Simulation summary

[rVV10] BiPSb2Se4Te2 [Cm]: highest zone-centre vibration of the computed cell = 308.0 cm⁻¹
[DFT-r2SCAN] GeHfS [P4/nmm]: highest zone-centre vibration of the computed cell = 318.5 cm⁻¹
[DFT-r2SCAN] KLu2O6Ta [C2/m]: highest zone-centre vibration of the computed cell = 818.0 cm⁻¹
[DFT-PBEsol] As2Ca2HgZn [Cm]: highest zone-centre vibration of the computed cell = 212.9 cm⁻¹, energy of mixing from CaZnAs and CaHgAs in the C2/m structure = -16.17 meV/atom
[DFT-PBEsol] Mg4Si3GeN8 [P1]: highest zone-centre vibration of the computed cell = 917.4 cm⁻¹, energy of mixing from MgSiN2 and MgGeN2 in the Pna21 structure = 3.546 meV/atom
[DFT-HSE06] Ag2S3Ti [Cc]: highest zone-centre vibration of the computed cell = 456.0 cm⁻¹
[SevenNet-l3i5 (machine-learned potential)] Cu2PtSc3 [P2/m]: highest zone-centre vibration of the computed cell = 214.8 cm⁻¹
[DFT-r2SCAN] GeP2Pb [I-42d]: highest zone-centre vibration of the computed cell = 376.1 cm⁻¹
[PET-MAD-S 1.6+D3(BJ) (machine-learned potential)] At3Y [Cmcm]: highest zone-centre vibration of the computed cell = 154.3 cm⁻¹
[DFT-PBEsol] Si7Sn [P-43m]: highest zone-centre vibration of the computed cell = 475.9 cm⁻¹, energy of mixing from Si and Sn in the Fd-3m structure = 73.01 meV/atom
[DFT-HSE06] As2BaSb2Sr3Zn2 [Pm]: highest zone-centre vibration of the computed cell = 256.8 cm⁻¹, energy of mixing from Ba2ZnAsSb and Sr2ZnAsSb in the P21/m structure = 5.134 meV/atom
[DFT-HSE06] F4La3Te4Y [P2/m]: highest zone-centre vibration of the computed cell = 402.3 cm⁻¹
[MACE-MPA-0 (machine-learned potential)] Y2GeMoO8 [I-4]: highest zone-centre vibration of the computed cell = 847.5 cm⁻¹
[GFN1-xTB (tight binding)] SiSn [Amm2]: highest zone-centre vibration of the computed cell = 474.1 cm⁻¹
[DFT-r2SCAN] Cd2PbSSe2 [Cm]: highest zone-centre vibration of the computed cell = 273.5 cm⁻¹
[DFT-r2SCAN] AsBr5ClCs2Na [I4mm]: highest zone-centre vibration of the computed cell = 207.9 cm⁻¹, energy of mixing from Cs2NaAsBr6 and Cs2NaAsCl6 in the Fm-3m structure = 2.353 meV/atom